formula; space group; system; functional; remark; result
SbVSe4; P2/m; -; PBE+D3(BJ); -; "average DOS within approximately ±0.2 eV of the Fermi level 0.589 states/eV per atom; spin polarisation of the electronic states near the Fermi level 43.00 %; maximum local spin moment 0.786 μB"
Al₂PAs; P3m1, trigonal; neutral missing arsenic atom, relative to the pure elements, supercell of 36 atoms; PET-OMat-S (machine-learned potential); -; defect formation enthalpy ΔH_f 3.50 eV
Ba2Pd4P2SbAs; I4mm; -; MACE-MPA-0 (machine-learned potential); -; bulk modulus B 47 GPa
InGaAlAs3; Pm; Pb substituting for Al (site 1 of 2), 1 in 4; MACE-MPA-0 (machine-learned potential); -; substitutional energy 1.49 eV
Si4SnGe3; Fmm2; -; DFT-PBE; -; volume 23.3 Å³ per atom
HfSSe; P3m1, trigonal; 2D sheet, 3-layer; PET-MAD-S 1.6+D3(BJ) (machine-learned potential); -; cleaving energy 0.35 J m⁻²
CrCl3; -; sheet; DFT-PBE; -; ionization potential 6.53 eV
Ca₃AsSb; Pm3̄m, cubic; -; HSE06+D3(BJ); -; computed bandgap energy 1.07 eV
FeNi; P6̄m2, hexagonal; (112̄0) surface, 8.6 Å thick layer; DFT-r2SCAN; -; "average DOS within approximately ±0.2 eV of the Fermi level 0.689 states/eV per atom; maximum local spin moment 3.143 μB"
Li2GeO3; Cmc21; Si substituting for Ge, 1 in 6; DFT-PBE; -; substitutional energy -3.33 eV
t-HfO₂; -; (100) surface, 3.6 Å thick layer; DFT-r2SCAN; -; ionization potential 6.47 eV
Ti2GaAs3; P-6m2; neutral As vacancy (6-fold site), 24-atom cell, from the pure elements; revPBE; doubtful: it includes the strain energy of another functional's geometry; defect formation enthalpy ΔH_f 3.18 eV